Computed values

Y-doped layered hexagonal GaN (33.3% of cation sites, layers held flat), clamped to the wurtzite phase's (0001) plane at -3% biaxial strain, one quasi-random Ga32Y16N48 cell | HSE06 on r2SCAN+rVV10 geometries (remark: not checked against measurements) | highest occupied level with respect to that of the wurtzite film, using the anions for alignment: 0.35 eV | conduction band minimum relative to that of the wurtzite film, aligned at the anions: -0.43 eV
ScBr(ads) → Sc(ads) + Br(ads) on mixed Al/Sc-terminated Al3Sc(111) | rev-vdW-DF2 (remark: this method puts whole depositions too far uphill) | reaction energy for separately adsorbed reactants and products: 0.92 eV
bare Ni(100) following hydrogen adsorption, 8.3 × 10¹⁴ cm⁻² H added, removal of one surface atom as Ni(g), 0.96 nm² cell | r2SCAN+rVV10 (remark: not checked against measurements; an upper bound) | removal energy of the most easily removed site found, with surface species providing any ligands: 5.44 eV
gaseous Ta(NMe2) | PBE0-D3(BJ) | total dipole moment: 1.47 D | highest occupied molecular orbital (HOMO) energy: -4.73 eV | computed E_gap (HOMO-LUMO): 3.12 eV | zero point energy: 213.1 kJ/mol | entropy at 298 K and standard pressure: 334 J/(mol K) | harmonic wavenumber of the most intense infrared absorption: 3000 cm⁻¹
step from cyclo[CH2CHCHCHCHCHCHCH]* and O* (initial state) to cyclo[CHCHCHCHCHCHCHCH]* and OH* (final state) on the Cu(111) facet | optB88-vdW//rev-vdW-DF2 (remark: the same calculation in rev-vdW-DF2 missed its lab check) | reaction barrier referenced to the separately adsorbed reactants: 0.48 eV
Ti(OiPr)4 adsorbed on Ru(0001), with a quarter layer of O in hcp hollows (2×2), coverage 0.57 per nm², intact | r2SCAN+rVV10 (remark: not checked against measurements) | adsorption energy (negative if bound): -2.71 eV
amorphous phase of SiO2, one triplet O2 molecule, at one cell's lowest site, centred 3.18 Å from the nearest atom of the undisturbed glass, closest contact O to O 3.11 Å, at rest | r2SCAN+rVV10 (remark: a learned potential made the glass; the search can miss sites where the gas takes an electron or reacts) | harmonic wavenumber ν̃ of the highest-frequency guest mode in a rigid glass matrix: 1640 cm⁻¹ | 2nd highest harmonic normal-mode frequency of the gas species with the glass network fixed: 100 cm⁻¹ | 3rd highest harmonic frequency of the guest (host atoms fixed): 90 cm⁻¹ | harmonic vibrational frequency of the guest's 4th highest mode with the glass atoms frozen: 60 cm⁻¹ | harmonic vibrational frequency of the guest's 5th highest mode with the glass atoms frozen: 50 cm⁻¹
gaseous BCl2(OEt), name: dichloro(ethoxy)borane | CCSD(T)//ωB97X-D3(BJ) (remark: not checked against measurements; the ion is at best metastable; a dipole-bound anion wouldn't show in this basis) | adiabatic EA: -0.31 eV
breaking of the Ge-H bond by aqueous OH⁻ in germanium modeled as the cluster GeH(GeH3)2-H, 4 further explicit waters, etchant at 1 mol/L, an alternative to the lowest path found, direct path with no adduct | PBE0-D3(BJ)/SMD//B3LYP-D4 (remark: this method missed its lab check; ωB97M-V's barriers for Ge and SiGe are far above those from measured etch rates) | largest free energy barrier at 25 °C measured from the reactants or any preceding minimum: 127.1 kJ/mol
rhodium aluminide [#221], free-standing (100) nanofilm (thickness 1.04 nm), 7 atomic layers, both faces Al-terminated, 300 K, current along [011] | PBEsol + non-self-consistent spin-orbit coupling on rescaled r2SCAN geometries (remark: not checked against measurements; the relaxation wasn't fully converged; functionals differ widely on its moments; run without spin, though it may be magnetic) | ballistic conductance per unit width: 9.95 G₀/nm | G_ballistic/A: 0.741 ×10¹⁵ S/m² | ballistic conductance per area normalized to the bulk value: 1.76 | conductivity ratio σ/σ_bulk assuming equal, constant relaxation times: 0.949
Hf3P2 [#62] | RPBE//rev-vdW-DF2 (remark: not checked against measurements) | formation energy per atom (from solid Hf and black phosphorus): -1.13 eV per atom
reaction CH2NH* → CH2* + NH* on Ni-terminated δ-Ni2Si(100) (axes b < a < c) | RPBE//rev-vdW-DF2 | transition-state energy relative to the adsorbed reactant: 1.46 eV | ETS relative to the gas-phase reactant: 0.66 eV
an O vacancy with added H near the interface of Al2O3 on Si(001), 0.2 Å into the amorphous Al2O3 from interface 1, the upper (001) face of Si against Al2O3 | HSE06 (remark: one site in one model) | total spin magnetisation in charge state +1: 0.00 μB | length of the shortest bond formed by the H atom, with Si, charge state +1: 1.616 Å | IAO atomic charge of H for the defect in charge state +1: -0.17 e
an O dangling bond (backed by one Si) near the interface of amorphous SiO2 on monolayer MoS2, 0.5 Å into the amorphous SiO2 from interface 1 | TASK (remark: one site in one model; includes a wider rearrangement of the stack; not converged with the cell's size; the same calculation in HSE06 missed its lab check) | trap level Et(+1/-1) measured from EV of the MoS2 monolayer: 0.30 eV
CH3CCCCH3 adsorbate on RuAl(100), Al-terminated | rev-vdW-DF2 | d(C_ads–Al_surf), shortest: 2.06 Å | maximum C-C bond length within the adsorbate: 1.52 Å
gas-phase dissociation GaMe2Br⁻ → GaMeBr + CH3⁻ | ωB97M-V//ωB97X-D3(BJ) (remark: not checked against measurements) | dissociation energy (T = 0 K): 3.62 eV
BaIn [#63], r2SCAN structure, axes c < a < b | LAK | mean Fermi velocity vF: 4.97 ×10⁵ m/s
zinc-blende carborundum, As at the Si position (As(Si)), charge +1, no free-carrier scattering, 1e20 defects/cm³ | HSE06 (partly with r2SCAN force constants) + T-matrix and Boltzmann transport (remark: the same calculation in r2SCAN missed its lab check on dopants that give free carriers; the defect's scattering is probably a little low; may not be converged in the phonon mesh) | suppression of the phonon thermal conductivity at 300 K: 49 % | added lattice thermal resistivity Δ(1/κL) at 300 K: 1.8 m K/kW
amorphous phase of In-Ga-Zn-O with 2:1:2 cation stoichiometry, In atom (bonded to 6 O; 3.41 Å from the defect) at interstitial H (charge +1; as a hydroxyl; nearest metals In at 2.6 Å, In at 2.7 Å, Zn at 2.7 Å, Zn at 2.8 Å and Zn at 3.0 Å) | r²SCAN (remark: such values missed their lab check, which had only other elements; a learned potential made the glass) | quadrupole coupling constant C_Q of ¹¹⁵In: 159 MHz | asymmetry parameter η of the electric field gradient tensor: 0.12
the reaction CH4* → CH3* + H* on Mo(110) precovered with 7.1 CH3 per nm², 1.12 nm² cell | harmonic transition-state theory on r2SCAN+rVV10//rev-vdW-DF2 (remark: the same calculation in rev-vdW-DF2 missed its lab check on clean surfaces' barriers; the layer rearranges into a higher form than its reference, and a lower one may exist) | 200 °C forward rate constant, log10(k/s⁻¹): -1.0 | 300 °C forward rate constant, log10(k/s⁻¹): 0.9 | 400 °C forward rate constant, log10(k/s⁻¹): 2.2 | lg(k_rev/s⁻¹) at 300 °C, site-normalised, unit coverages: 3.3 | log10(sr) at 300 °C, with sr the reactive sticking coefficient without blocking by the layer: -10.6
CH3CHCH2* decomposition to CH3CCH2* + H* over Mo/N-terminated β-Mo2N(001) | harmonic transition-state theory on rev-vdW-DF2 (remark: this method missed its lab check on barriers) | 200 °C forward rate constant, log10(k/s⁻¹): 9.3 | 300 °C forward rate constant, log10(k/s⁻¹): 9.9 | 400 °C forward rate constant, log10(k/s⁻¹): 10.4 | lg(k_rev/s⁻¹) at 300 °C, site-normalised, unit coverages: 7.3 | log10 γ at 300 °C, γ = reaction probability per gas-surface collision: 0.0
amorphous Si2N2O, one triplet O2 molecule, at one cell's lowest site, centred 2.58 Å from the nearest atom of the undisturbed glass, closest contact O to O 2.54 Å | r2SCAN on r2SCAN+rVV10 geometries (remark: not checked against measurements; a learned potential made the glass; the search can miss sites where the gas takes an electron or reacts) | binding energy of the dissolved species in the host (free gas as zero, negative if bound): 0.29 eV
nickel monosilicide [#62], free-standing wire, 0.64 nm across and running along [100],, 14 atoms per repeat, as Ni7Si7 | RPBE on rescaled r2SCAN geometries (remark: not checked against measurements; partly reconstructed from the ideal cut) | excess energy with respect to bulk at 0 K: 0.728 eV per atom | excess energy normalized by the nominal surface area at 0 K: 1.53 J m-2
gas-phase dissociation SiCl3(NEt2)⁺ → SiCl2(NEt2) + Cl⁺ | ωB97M-V//ωB97X-D3(BJ) (remark: not checked against measurements) | dissociation energy (T = 0 K): 9.44 eV
Al(N(CH3)2)2Br adsorbed on Al-terminated Al3Ti(110) | rev-vdW-DF2 | shortest bond between an Al atom of the adsorbate and an Al atom of the surface: 2.83 Å | d(Al_ads–Ti_surf), shortest: 2.84 Å | d(N_ads–Al_surf), shortest: 2.02 Å | aluminum–bromine bond length in the adsorbate: 2.39 Å | aluminum–nitrogen bond length in the adsorbate: 2.03 Å | carbon–nitrogen bond length in the adsorbate: 1.48 Å
the gas-phase silylation TiCpCl3 + SiH4 → Ti(SiH3)Cl3 + CpH | ωB97M-V//ωB97X-D3(BJ) (remark: not checked against measurements) | H(products) − H(reactants) at 298 K: 180.9 kJ/mol | free enthalpy of reaction ΔrG at 100 °C and 1 bar: 168.4 kJ/mol | free enthalpy of reaction ΔrG at 200 °C and 1 bar: 165.5 kJ/mol | free enthalpy of reaction ΔrG at 300 °C and 1 bar: 162.6 kJ/mol | free enthalpy of reaction ΔrG at 400 °C and 1 bar: 159.8 kJ/mol
a free-standing (100) film of 8 cation layers cut from β (C2/m) Ga2O3, indexed on a 12.2 × 3.0 × 5.8 Å cell, bare | r2SCAN+rVV10 (remark: not checked against measurements; the k-mesh can miss a band edge) | electron affinity (EA) based on the bulk conduction band edge, averaged over the top and bottom surfaces: 4.39 eV
Al-terminated θ-CuAl2(110) / 6 atomic planes of rock-salt TiN(001) / Al-terminated θ-CuAl2(110) junction, listed from the bottom up, matched at 5:12:5 surface cells, strained by up to 2.8%, each crystal's close-packed rows turned from the last one's by 16° then 16° | PBEsol (remark: the same calculation in r2SCAN missed its lab check; an idealized interface; a lower structure may exist) | work of adhesion at the upper TiN/CuAl2 interface: 1.30 J m-2
gaseous IrClBr3, name: tribromochloroiridium | binary-encounter-Bethe (BEB) theory on Hartree-Fock orbitals with an ωB97M-V threshold (remark: not checked against measurements; its ionization threshold is unsure; Hartree-Fock's electronic state may differ from DFT's; a ground state's spin is unsure) | σ_max (total electron-impact ionization): 18.7 Å² | electron kinetic energy at the ionisation cross-section peak (E_peak): 68 eV
gas-phase reaction HfF2 → HfF + F | PBE0-D3(BJ) (remark: not checked against measurements; spin-orbit coupling is treated only roughly) | BDE_298: 644.5 kJ/mol | reaction entropy change at 298 K, 1 bar: 117 J/(mol K)
gaseous CrH2, name: chromium dihydride | binary-encounter-Bethe (BEB) theory on Hartree-Fock orbitals with an ωB97M-V threshold (remark: not checked against measurements; its ionization threshold is unsure; Hartree-Fock's electronic state may differ from DFT's) | electron-impact TICS at 70 eV: 5.29 Å² | electron-impact TICS at 100 eV: 5.03 Å² | electron-impact TICS at 200 eV: 3.99 Å² | electron-impact TICS at 500 eV: 2.42 Å² | electron-impact TICS at 1000 eV: 1.49 Å²
WF6(ads) on Si0.5Ge0.5(100)-(2×1)-H, with two H per dimer, one on each atom, coverage 0.82 per nm², intact | r2SCAN+rVV10 (remark: not checked against measurements; the gap nearly closes, so it's sensitive to the cell and method; one random arrangement of the alloy) | adsorption energy (negative if bound): -0.35 eV